Simulation summary

| Crystal | Symmetry | Functional | Shear modulus [GPa] | Young's modulus [GPa] |
|---|---|---|---|---|
| LaRh5Si2 | I4/mmm | r2SCAN | 69 | 184 |
| Ba2PI | R-3m | r2SCAN+rVV10 | 16.5 | 42 |
| inverse Heusler Mn2CoSi | F-43m | r2SCAN | 116 | 283 |
| Rh5Ga2As | Pbam | r2SCAN | 75 | 200 |
| RhBi | Pnma | r2SCAN | 45 | 120 |
| cubic potassium hexachlorostannate | - | r2SCAN+rVV10 | 10.2 | 26.2 |